Simulation summary

crystal & symmetry & case & method & remark & result \\
\hline
amorphous phase of In-Ga-Zn-O with 3:1:2 cation stoichiometry & - & Ga atom (bonded to 5 O; 2.79 Å from the defect) at interstitial H (charge +1; as a hydroxyl; nearest metals Zn at 2.2 Å, Ga at 2.5 Å, Ga at 2.8 Å, Zn at 2.8 Å and In at 3.0 Å) & r²SCAN & such values missed their lab check; a learned potential made the glass & quadrupole coupling C_Q of ⁷¹Ga -16.2 MHz; field-gradient asymmetry η 0.27 \\
neutral Rb atom interacting with a neutral In atom in vacuum & - & lowest electronic state found, spin-unrestricted & scalar-relativistic MP2 & unlike r2SCAN's & net number of unpaired spins (0.5 Å apart) 2 \\
AlMe3 adsorbed on fluorinated bixbyite In2O3(111), with 3.4 bridging F per nm² & - & coverage 0.56 per nm², intact & r2SCAN+rVV10 & at best metastable, as a reacted form is lower in r2SCAN+rVV10 & shortest bond from adsorbate C to surface In 2.37 Å; shortest bond from adsorbate Al to surface O 1.84 Å; largest change in Al-C bond length on adsorption 0.229 Å \\
amorphous Ga-Zn oxide (Ga:Zn = 5:1) & - & O atom (neighbours Ga at 1.84 Å (which has 4 O), Ga at 1.89 Å (3 O), Ga at 1.94 Å (5 O); 2.78 Å from the defect) at an O vacancy (charge +1; the missing O was bonded to 3 Ga; nearest metals Ga at 1.6 Å, Ga at 2.3 Å, Ga at 2.5 Å, Ga at 2.9 Å and Ga at 3.3 Å) & HSE06 on r2SCAN geometries & not checked against measurements; a learned potential made the glass; it may ionize in a larger cell; this form is never the stable one in HSE06 & isotropic ¹⁷O hyperfine coupling -73.7 MHz; principal ¹⁷O hyperfine value (smallest in size) -67.2 MHz; principal ¹⁷O hyperfine value (middle in size) -67.7 MHz; principal ¹⁷O hyperfine value (largest in size) -86.3 MHz \\
pristine W(110) & - & surface W atom (bonded to H and 10 W, and to Ge of the adsorbate; level with the adsorbate-free surface's top heavy atom; one of 3 alike) beside reacted GeH4 (split into GeH (on W) and 3 × H (on W)), coverage 0.88 per nm² & r2SCAN on r2SCAN+rVV10 geometries & other products may be lower & Bader charge of W (ground state) 0.16 e; Bader charge of W (with the core hole, counting its charge) -0.45 e; range of the initial-state W 4f7/2 shifts over the like atoms (highest less lowest) 0.13 eV \\
the gas-phase dissociation CF3OCF3 → CF3O + CF3 & - & parent molecule: bis(trifluoromethyl) ether & r2SCAN-D4//ωB97X-D3(BJ) & not checked against measurements & bond dissociation energy at 0 K 4.21 eV \\
amorphous phase of In-Ga-Zn-O with 4:1:1 cation stoichiometry & - & In atom (neighbours O at 2.08, 2.11, 2.17, 2.21 and 2.25 Å; nearest metal Zn at 3.15 Å; 2.44 Å from the defect) at an O vacancy (charge +2; the missing O was bonded to 3 In and 1 Zn; nearest metals Zn at 2.1 Å, In at 2.4 Å, In at 2.7 Å, In at 2.8 Å and Ga at 3.2 Å) & r²SCAN & such values missed their lab check, which had only other elements; a learned potential made the glass; includes a lasting rearrangement of the glass & quadrupole coupling C_Q of ¹¹⁵In 309 MHz; field-gradient asymmetry η 0.34 \\
surface reaction SiHN(CH$_3$)$_2$* → SiN(CH$_3$)$_2$* + H* on the Si-terminated MnP-type RhSi(011) surface (axes b < a < c) & - & - & harmonic transition-state theory on r2SCAN+rVV10//rev-vdW-DF2 & the same calculation in rev-vdW-DF2 missed its lab check on barriers & log10 of the forward rate constant in s⁻¹ (200 °C) 6.2; log10 of the forward rate constant in s⁻¹ (300 °C) 7.6; log10 of the forward rate constant in s⁻¹ (400 °C) 8.6; log10 of the backward rate constant in s⁻¹ (300 °C, per site at unit coverages) 11.4 \\
breakdown of Al(CH$_3$)$_2$Cl already adsorbed on Al/Ir-terminated IrAl(110) into Al(CH$_3$)Cl* and CH$_3$* & - & - & r2SCAN+rVV10//rev-vdW-DF2 & this method puts whole depositions too far uphill & reaction energy (each species adsorbed separately) -0.16 eV \\
freestanding ZrO$_2$ membrane with (100) faces and 2 cation layers, derived from the polar oIII polymorph (Pca2_1) & - & polar axis c, bare & r2SCAN on r2SCAN+rVV10 geometries & not checked against measurements; the film left that phase as it relaxed, and what it became depends on the search & excess energy per surface area (mean of both faces, relative to the crystal) 1.328 J/m²; energy relative to the bulk monoclinic (P21/c) phase 1116.4 meV per cation; magnitude of the difference between its faces' vacuum levels 0.00 eV \\
bare Ru(0001) versus methylated amorphous SiO$_2$ (a model of SiOCH), with 2.8 Si-CH$_3$ and 1.4 OH per nm² & - & initial uptake of bis(ethylcyclopentadienyl)ruthenium after the inhibitor chlorotrimethylsilane (100 Pa; a layer with a one-molecule gap in each cell wherever it stays), precursor at 10 Pa & transition-state theory on r2SCAN+rVV10 (no better than guessing on published processes) & this method missed its lab check on sticking probabilities; first steps on ideal surfaces, not a film's selectivity; one patch of a glass that a learned potential made; the slab may have a lower form; this approach missed its lab check on selectivity; uptake on Ru(0001) may be too high; uptake on SiOCH may be too high & log10 of the uptake rate on Ru(0001) over that on SiOCH (250 °C) 18.6; log10 of the uptake rate on Ru(0001) over that on SiOCH (350 °C) 15.6 \\
wz-GaN with a cation-site Lu concentration of 8.33% & - & (0001) film at +2% biaxial strain, one quasi-random Ga44Lu4N48 cell, uniform polarization reversal through the layered hexagonal structure & DFT-LDA & the same calculation in r2SCAN+rVV10 missed its lab check; real films switch at far lower fields & intrinsic coercive field from the path's steepest slope (forward) 33.7 MV/cm; intrinsic coercive field from the path's steepest slope (backward) 34.0 MV/cm \\
HfO$_2$($\bar{1}$11) (monoclinic phase, bare surface) & - & ligand transfer O* + CF4 → O-CF3* + F*, which hands F to a top Hf atom (originally bonded to 6 O), 1.31 nm² cell & HSE06-D3(BJ)//r2SCAN+rVV10 & not checked against measurements & activation barrier (from the adsorbed state) 2.26 eV; transition-state energy (relative to the separated reactants) 1.98 eV; reverse barrier 4.05 eV; overall barrier (largest rise from any state to a later one) 2.26 eV \\
C$_2$H$_2$ on the silicon-terminated (021) surface of C49-phase TiSi$_2$ (lattice parameters a < c < b) & - & - & rev-vdW-DF2 & this method missed its lab check on binding energies & harmonic free energy of adsorption at 10 Pa (200 °C) -1.12 eV; harmonic free energy of adsorption at 10 Pa (300 °C) -0.86 eV; harmonic free energy of adsorption at 10 Pa (400 °C) -0.60 eV \\
borosilicate glass with an atomic ratio B:Si = 4:15 (modeled as Si$_{30}$B$_8$O$_{72}$) & - & reaction Si-O + H2O → Si-OH + H-O of one molecule with one Si-O bond, mean over 3 typical bonds & PBE0-D3(BJ) on r2SCAN+rVV10 geometries & the same calculation in r2SCAN+rVV10 missed its lab check on reaction energies; the glass is a bond-switching model & reaction energy (from the free gas and the empty glass, negative if favourable) 0.40 eV \\
otherwise clean Si(001)-2×1 & - & reaction SiH2* → SiH* + H* (decomposition of an adsorbed fragment; the group's H moves to a surface Si atom that is bonded to its site) bridging neighbouring atoms of two dimers in one row (Ge and Ge), 2.36 nm² cell & HSE06-D3(BJ)//r2SCAN+rVV10 & not checked against measurements; a state with two lone dangling bonds may have a lower, spin-polarized form & reaction energy 0.22 eV \\
gallium nitride (GaN) & - & Ru$_\text{Ga}$, net spin 0 μB at charge +1 and 1 μB at charge 0 & r²SCAN & such values missed their lab check & emission width at 0 K (hole capture at charge 0) 0.41 eV \\
dehydrated amorphous SiO$_2$ with 1.4 free OH groups per nm² and strained, exposed Si atoms & - & reaction AsH3 → AsH2* + H* (opening one of the surface's Si-O bonds), 1.45 nm² cell, gas at 10 Pa & transition-state theory on ωB97M-V//r2SCAN+rVV10 & r2SCAN+rVV10 missed its lab check on sticking probabilities; one patch of a glass that a learned potential made; the product can fall back, so it assumes a further step that takes 1 s; the slab has a lower form; with estimated vibrations & log10 of the net rate per site in s⁻¹, ignoring competing reactions (150 °C) -11.8; log10 of the net rate per site in s⁻¹, ignoring competing reactions (250 °C) -9.4; log10 of the net rate per site in s⁻¹, ignoring competing reactions (350 °C) -7.8; log10 of the net rate per site in s⁻¹, ignoring competing reactions (450 °C) -7.3 \\
perovskite (SrTiO$_3$)_4 cell with Sc occupying 1 and Ta occupying 1 of the Ti positions & - & lowest arrangement found, stress-free, space group P1, pseudocubic axes a ≤ b ≤ c & PBEsol on r2SCAN+rVV10 geometries & this method missed its lab check; its symmetry isn't settled & optical permittivity along a 5.34; optical permittivity along b 5.34; optical permittivity along c 5.42 \\
(2×2)-O_fcc/Ir(111) at θ_O = 0.25 & - & surface Ir atom (bonded to H and 12 Ir; 3.5 Å below the adsorbate-free surface's top heavy atom) beside reacted Ta(NMe2)5 (split into C10H28N5Ta (on Ir and O) and 2 × H (on Ir)), coverage 0.98 per nm² & RPBE ΔSCF on r2SCAN+rVV10 geometries & its lab check passed, but had no case like this; other products may be lower & core-level Ir 4f7/2 binding energy (from the Fermi level, calibrated to one measured line) 60.79 eV; core-level Ir 4f7/2 binding-energy shift (relative to the substrate's own line) -0.02 eV \\
interstitial H in amorphous InGaZnO4 & - & 168-atom sample no. 8 & r²SCAN & a learned potential made the glass; the activation energy is too high, to judge by measurements; corrected for the glass's own relaxation & long-range migration barrier from the deepest site (charge +1) 1.37 eV \\
amorphous phase of In-Ga-Zn-O with 1:3:6 cation stoichiometry & - & In atom (bonded to 6 O; 3.78 Å from the defect) at an O vacancy (charge 0; the missing O was bonded to 1 Ga and 3 Zn; nearest metals Zn at 1.5 Å, Zn at 1.6 Å, Zn at 1.9 Å, Ga at 2.6 Å and Zn at 3.1 Å) & HSE06 on r2SCAN geometries & such values missed their lab check, which had only other elements; a learned potential made the glass; includes a lasting rearrangement of the glass & quadrupole coupling C_Q of ¹¹⁵In -134 MHz \\
β-Si3N4 & P63/m & P on Si's site next to P on Si's site, charge -1, spin 1/2, about C1 symmetry, nucleus: P with 4 N at 1.54 to 1.70 Å, part of the defect, 4.57 Å from the atom with the most spin & DD-PBE0 on HSE06 geometries & this charge is never the stable one; the isotropic part lacks core polarization & isotropic ³¹P hyperfine coupling a -0.24 MHz; axial ³¹P hyperfine coupling b (A∥ = a + 2b) 0.27 MHz \\
sublimation Hf2(C6H18N4Si)2(NMe2)4(s) → Hf2(C6H18N4Si)2(NMe2)4(g) (C6H18N4Si has SMILES CN(C)[Si]([N-2])(N(C)C)N(C)C) & - & molecular crystal, space group P21/c, 2 formula units per primitive cell & rev-vdW-DF2 & this method missed its lab check on differences between like compounds & change in zero-point energy on sublimation -5.2 kJ/mol \\
gas-phase reaction WO2HBr → WO2 + HBr & - & - & transition-state theory on r2SCAN-D4//PBE0-D3(BJ) & not checked against measurements; the saddle lies below the separated products & log10 of the high-pressure rate constant in s⁻¹ (200 °C) -25.5; log10 of the high-pressure rate constant in s⁻¹ (300 °C) -18.2; log10 of the high-pressure rate constant in s⁻¹ (400 °C) -13.0 \\
anatase TiO2 with 4 interstitial H and 1 Ti vacancy in 16 formula units & - & lowest arrangement found, stress-free & DFT-LDA & the same calculation in r2SCAN+rVV10 missed its lab check; these methods wrongly put other TiO2 phases below rutile & energy relative to the rutile phase -34.1 meV per formula unit \\
Cl/Rh(111) (fcc Rh) at 4.0 Cl atoms/nm² after random deposition and annealing & - & mean of 2 samples, 100 Å² surface cell & r²SCAN & - & mean Rh-Cl bond length between added atoms and the substrate 2.44 Å \\
dissociation of adsorbed AlCl2I into adsorbed AlClI and Cl on the Al/Rh-terminated RhAl(110) surface & - & - & RPBE//rev-vdW-DF2 & this method puts whole depositions too far uphill; a pose with a barely broken bond is lower & reaction energy (each species adsorbed separately) 0.02 eV \\
gas-phase reaction GeCl3(NH2) → GeCl3 + NH2 & - & - & a collision-limit estimate on PBE0-D3(BJ) & not checked against measurements & log10 of an upper bound on the high-pressure rate constant in s⁻¹ (200 °C) -18.9; log10 of an upper bound on the high-pressure rate constant in s⁻¹ (300 °C) -12.5; log10 of an upper bound on the high-pressure rate constant in s⁻¹ (400 °C) -8.0 \\
one Ru atom on substrate-free graphene with a V$_6$ hole (one C6 ring removed) and one F attached to each of its 6 rim atoms & - & - & r2SCAN+rVV10 & this method missed its lab check; a lower state that displaces an atom of the sheet isn't counted; a site away from the opening is lower & binding energy (at its deepest site, against the free atom, positive if bound) 1.60 eV; energy relative to bulk Ru (at its deepest site) 5.07 eV; energy relative to an adatom on the pristine sheet (at its deepest site) -0.16 eV \\
I-atom loss on electron ionization of gaseous BH$_2$I (products: BH$_2$⁺ + I + 2 e⁻) & - & - & PBE0-D3(BJ)//ωB97X-D3(BJ) & not checked against measurements & thermochemical threshold energy at 0 K 12.15 eV \\
(001) facet of SnF$_4$ & - & reaction Sn* + 4 F* + 4 HCl(g) → Sn vacancy + SnCl4(g) + 4 HF(g) at a top Sn atom (originally bonded to 6 F), 1.65 nm² cell & ωB97M-V//r2SCAN+rVV10 & r2SCAN+rVV10 missed its lab check on which materials etch & overall reaction energy per atom removed 2.72 eV \\